antifluorite K2PtCl6 (space group Fm-3m, #225), (110) facet, film thickness 6.9 Å by PBE0@PBE -> theoretical bandgap energy 4.27 eV
Sn2Ge3Si7 (space group P3m1, #156), phosphorus replacing silicon (PSi) (site 6 of 7), dopant: P, 14.3% by r2SCAN -> length of lattice vector a 4.042 Å, unit-cell edge length c 19.34 Å, mean distance between the dopant and its 4 nearest neighbours 2.420 Å, ΔV/V (per-atom volumes) -0.517 %
ordered Al0.5Ga0.5P (space group Pmmn, #59) by RPBE -> N(E) within ~0.2 eV of EF 0.440 states/eV per atom
4H-GaSe, nanosheet, 1-layer by LDA -> electron effective mass 0.14 mₑ
CoNi3Si8 (space group Pm-3m), Ag substituting for Ni, 1 in 6 by PBE -> substitution energy E_sub 3.46 eV
hafnon (HfSiO4) by B3LYP -> theoretical bandgap energy 7.47 eV [lab value: HfSiO4 (amorphous): band gap = 6.0 eV]
RuCoCuAl3 (space group Amm2, #38), (010) facet, film thickness 6.2 Å by PET-OMat-S (machine-learned potential) -> surface formation energy 1.69 J/m2
ZrWC2 (space group P-6m2, #187), (11-20) facet, film thickness 9.1 Å by PBE (remark: doubtful: it includes the strain energy of another functional's geometry) -> surface formation energy 2.45 J/m2
YAlO3 (space group Pnma, #62), neutral aluminum-on-yttrium antisite defect (AlY), 40-atom host supercell, chemical potentials taken from the elemental phases by PBE -> formation energy E_f 3.50 eV
Hg2MgSTe2 (space group Imm2, #44), (100) facet, film thickness 4.5 Å by HSE06 -> E_vac − E_CBM 3.88 eV
GaAlAs2 (space group Pmn21) by PBEsol -> volume per atom 22.8 A^3/atom
ordered GaTe0.75S0.25, nanosheet by r2SCAN (remark: doubtful) -> IP 5.75 eV